According to PBEsol+D3(BJ), rocksalt silver(I) chloride (ε_biax = +1% in the (001) plane, all other strains zero) has a me* of 0.25 mₑ. When unstrained AgCl (Fm-3m) is measured, the electron mass is 0.431 m_e (polaron mass, cyclotron resonance).

According to rev-vdW-DF2, PbSnO2 (P4mm) has a me* of 0.29 mₑ.

According to mBJ, lithium carbonate (P6_3/mmc) has a me* of 3.14 mₑ.

At the WC level, LaYAl2O6 (P3m1) shows a me* of 0.42 mₑ.

At the DFT (r2SCAN) level, Ga2B3N4P (Imm2) shows a me* of 0.39 mₑ.

According to DFT (PBEsol), cubic BTO (Pm-3m) has a me* of 0.56 mₑ. As measured, BaTiO3 (P4mm) has an electron mass of 6.5 m_e (n-type).

According to GLLB-SC, Pb2HfGeN4 (Cm) has a me* of 0.64 mₑ.

At the revTPSS level, Mg4SnSiO8 (P3m1) shows a me* of 0.41 mₑ.